Calculated properties

With r2SCAN, we obtain for C-doped Si(001) in Bi ambient (Δμ_Bi = −0.89 eV) a surface energy (E_surf) of 1.40 J/m^2, an average of the surface stress of 0.0792 N/m, a distance in Δμ to the closest phase boundary of 0.088 eV and a ΔE_seg of -0.335 eV.